{"compound": "theta-Al2O3", "space_group": "C2/m", "system": "Ga on Al's site next to a vacancy of O, charge -1, spin 1/2, on the Al site with 4 O at a mean 1.77 Å and the O site with 3 Al at a mean 1.79 Å, about C1 symmetry, nucleus: O with 3 Al at 1.88 to 1.94 Å and 1 Ga at 1.99 Å, 4.54 Å from the atom with the most spin", "method": "DFT-HSE06", "isotropic hyperfine parameter a for ¹⁷O [MHz]": -66.6, "uniaxial hyperfine constant b of the oxygen-17 nucleus (A∥ = a + 2b) [MHz]": -6.48, "eQV_zz/h at the ¹⁷O nucleus [MHz]": -0.59, "EFG asymmetry parameter η": 0.07, "net spin within the atom's Voronoi cell [electrons]": 0.045, "atomic s spin population ρs (PAW sphere) [electrons]": 0.007}
{"compound": "ordered Hf0.5Zr0.5O2", "space_group": "No. 7", "system": "Sc-Y pair (Sc_{Hf}–Y_{Zr}), polar orthorhombic phase, Hf and Zr in alternate (001) planes, charge -1, spin 1/2, about C1 symmetry, nucleus: O with 1 Hf at 2.04 Å, 1 Sc at 2.16 Å and 1 Zr at 2.16 Å, 2.73 Å from the atom with the most spin", "method": "PBEsol on HSE06 geometries", "remark": "this charge is never the stable one", "isotropic hyperfine parameter a for ¹⁷O [MHz]": -6.38, "uniaxial hyperfine constant b of the oxygen-17 nucleus (A∥ = a + 2b) [MHz]": -13.3, "net spin within the atom's Voronoi cell [electrons]": 0.086}
{"compound": "monoclinic ZrO2", "space_group": "No. 14", "system": "Ti-Y pair (Ti_{Zr}–Y_{Zr}), charge 0, spin 1/2, about C1 symmetry, nucleus: O with 3 Zr at 2.06 to 2.15 Å, 2.7 Å from the atom with the most spin", "method": "DFT-HSE06", "remark": "a lower, rearranged state exists", "isotropic hyperfine parameter a for ¹⁷O [MHz]": -5.08, "uniaxial hyperfine constant b of the oxygen-17 nucleus (A∥ = a + 2b) [MHz]": -5.02, "eQV_zz/h at the ¹⁷O nucleus [MHz]": 0.63, "EFG asymmetry parameter η": 0.79, "net spin within the atom's Voronoi cell [electrons]": 0.027, "atomic s spin population ρs (PAW sphere) [electrons]": 0.001}
{"compound": "orthorhombic HfO2", "space_group": "No. 29", "system": "Ti-Y pair (Ti_{Hf}–Y_{Hf}), charge 0, spin 1/2, about C1 symmetry, nucleus: O with 2 Hf at 2.13 to 2.25 Å, 1 Ti at 2.15 Å and 1 O at 2.25 Å, with the most spin", "method": "DFT-HSE06", "remark": "a lower, rearranged state exists; the electron may be partly the host's own", "isotropic hyperfine parameter a for ¹⁷O [MHz]": -61.9, "uniaxial hyperfine constant b of the oxygen-17 nucleus (A∥ = a + 2b) [MHz]": -94.6, "eQV_zz/h at the ¹⁷O nucleus [MHz]": -9.18, "EFG asymmetry parameter η": 0.05, "net spin within the atom's Voronoi cell [electrons]": 0.602, "atomic s spin population ρs (PAW sphere) [electrons]": 0.012}